## CaMgSi (F-43m)
LDA results
θD from the mean sound velocity: 450.2 K